{"formula": "gas-phase dissociation WCl5(OiPr)⁻ → WCl4(OiPr) + Cl⁻", "xc": "ωB97M-V//ωB97X-D3(BJ)", "remark": "not checked against measurements; far from the other functionals", "dissociation energy at 0 K [eV]": 2.46}
{"formula": "anion dissociation (WHCl₅⁻ → WCl₅ + H⁻, gas phase)", "xc": "ωB97M-V//ωB97X-D3(BJ)", "remark": "not checked against measurements", "dissociation energy at 0 K [eV]": 4.45}
{"formula": "gas-phase dissociation Al(OMe)⁺ → Al⁺ + OCH3", "xc": "ωB97M-V//ωB97X-D3(BJ)", "remark": "not checked against measurements", "dissociation energy at 0 K [eV]": 1.89}
{"formula": "gas-phase dissociation Ru(chd)(CO)2⁺ → Ru(chd)(CO)⁺ + CO", "case": "chd: 1,3-cyclohexadiene", "xc": "ωB97M-V//ωB97X-D3(BJ)", "remark": "not checked against measurements; far from the other functionals", "dissociation energy at 0 K [eV]": 1.64}
{"formula": "the gas-phase dissociation InCl3(CO)⁺ → InCl3⁺ + CO", "xc": "ωB97M-V//ωB97X-D3(BJ)", "remark": "not checked against measurements", "dissociation energy at 0 K [eV]": 0.72}
{"formula": "reaction CF₃OCH₃⁺(g) → CF₃OCH₂⁺(g) + H(g)", "case": "parent molecule: methyl trifluoromethyl ether", "xc": "ωB97M-V//ωB97X-D3(BJ)", "remark": "not checked against measurements", "dissociation energy at 0 K [eV]": 0.96}
{"formula": "anion dissociation (TiH₃Cl⁻ → TiH₂Cl + H⁻, gas phase)", "xc": "ωB97M-V//ωB97X-D3(BJ)", "remark": "not checked against measurements", "dissociation energy at 0 K [eV]": 3.55}
{"formula": "anion dissociation (CoH₂Cl⁻ → CoH₂ + Cl⁻, gas phase)", "xc": "ωB97M-V//ωB97X-D3(BJ)", "remark": "not checked against measurements; unsure, as CCSD(T) disagrees", "dissociation energy at 0 K [eV]": 2.11}
{"formula": "elimination of a neutral Li atom from gaseous Li(OH)⁻ to form OH⁻", "xc": "ωB97M-V//ωB97X-D3(BJ)", "remark": "not checked against measurements; more diffuse functions might bind the anion more", "dissociation energy at 0 K [eV]": 2.75}
{"formula": "the gas-phase dissociation PdCp(NH2)⁻ (rearranged) → PdCp + NH2⁻", "xc": "ωB97M-V//ωB97X-D3(BJ)", "remark": "not checked against measurements; a structure keeps a stray imaginary mode", "dissociation energy at 0 K [eV]": 3.05}
{"formula": "loss of F⁺ from gas-phase NbF₅⁺ leaving neutral NbF₄", "xc": "ωB97M-V//ωB97X-D3(BJ)", "remark": "not checked against measurements", "dissociation energy at 0 K [eV]": 9.44}
{"formula": "gas-phase dissociation RuCpH(CO)2⁺ → RuCp(CO)2⁺ + H", "xc": "ωB97M-V//ωB97X-D3(BJ)", "remark": "not checked against measurements", "dissociation energy at 0 K [eV]": 2.21}
{"formula": "the gas-phase dissociation Ru(allyl)Br(CO)2⁻ → Ru(allyl)(CO)2 + Br⁻", "xc": "ωB97M-V//ωB97X-D3(BJ)", "remark": "not checked against measurements", "dissociation energy at 0 K [eV]": 1.29}
{"formula": "gas-phase dissociation MoO(OMe)⁻ → MoO⁻ + OCH3", "xc": "ωB97M-V//ωB97X-D3(BJ)", "remark": "not checked against measurements; a ground state's spin is unsure", "dissociation energy at 0 K [eV]": 4.32}
{"formula": "gas-phase reaction SnH₃(NiPr₂)⁻ → SnH₃ + NiPr₂⁻", "xc": "ωB97M-V//ωB97X-D3(BJ)", "remark": "not checked against measurements; the ion is at best metastable", "dissociation energy at 0 K [eV]": 1.48}
{"formula": "gas-phase dissociation Ga(NHMe)⁺ → Ga + NHMe⁺ (rearranged)", "xc": "ωB97M-V//ωB97X-D3(BJ)", "remark": "not checked against measurements", "dissociation energy at 0 K [eV]": 1.45}